DFT results

Calculations on lacunar spinel AlV₄S₈ [#216] with HSE06 hybrid DFT yield a me* of 0.67 m₀.